formula & system & method & remark & result \\
\hline
atomic C adsorbed on Rh(211) precovered with 19.7 O per nm² & 1.07 nm² cell & optB88-vdW//rev-vdW-DF2 & the same calculation in rev-vdW-DF2 missed its lab check on clean surfaces; the surface itself rearranges; the layer rearranges into a higher form than its reference, and a lower one may exist; an adsorbed state may be short-lived; may include a further rebuilding of the surface & formation energy referenced to gas-phase CH$_{4}$ and H$_{2}$ 2.63 eV; change in adsorption energy relative to the clean surface (positive = weaker binding) 1.56 eV \\
Mo((CH3)3CN)2 adsorbed on Mo(321) & - & rev-vdW-DF2 & this method missed its lab check & reaction energy to form it from solid molybdenum and gaseous CH$_{4}$, NH$_{3}$ and H$_{2}$ 2.09 eV \\
interstitial O in amorphous InGaZnO4 (cooled at 3 K/ps) & at a site where it rests at charge 0 as a peroxide ion, with O bonded to Ga at 2.04 Å, Zn at 2.13 Å, In at 2.27 Å, and O bonded to In at 2.16 Å, In at 2.20 Å, Fermi level at the conduction band minimum, against ½O2 & HISS & a learned potential made the glass; not checked against measurements, and a related check on crystals missed; a single hole may be bound too weakly; one site in one model & formation energy at charge -1 0.12 eV \\
chain-C6 adsorbed on Ru(10-15) & chain-C6: a chain of bare carbon atoms & rev-vdW-DF2 & this method missed its lab check & formation energy referenced to gas-phase CH$_{4}$ and H$_{2}$ 7.69 eV \\
N(CH$_{3}$)$_{2}$ on Si-terminated C54 TiSi$_{2}$(111) with 8.8 preadsorbed Si atoms per nm² & 1.82 nm² of surface per periodic cell & r²SCAN+rVV10//rev-vdW-DF2 & the same calculation in rev-vdW-DF2 missed its lab check on clean surfaces; the surface itself rearranges; the search may have missed a lower arrangement of the layer & formation energy (gas-phase references: CH$_{4}$, NH$_{3}$, H$_{2}$) 1.14 eV \\
SiH2OC(CH3)(CHC(CH3)(O)) adsorbed on Ir(211) & - & optB88-vdW//rev-vdW-DF2 & the same calculation in rev-vdW-DF2 missed its lab check; a pose with a barely broken bond is lower; some starts fell apart, so it may be short-lived & formation energy with CH$_{4}$(g), H$_{2}$O(g), SiH$_{4}$(g) and H$_{2}$(g) as reference species 1.32 eV \\
N(CH3)2 adsorbed on Si-terminated tetragonal MoSi2(112) & - & RPBE//rev-vdW-DF2 & the same calculation in rev-vdW-DF2 missed its lab check & formation energy (gas-phase references: CH$_{4}$, NH$_{3}$, H$_{2}$) 1.52 eV \\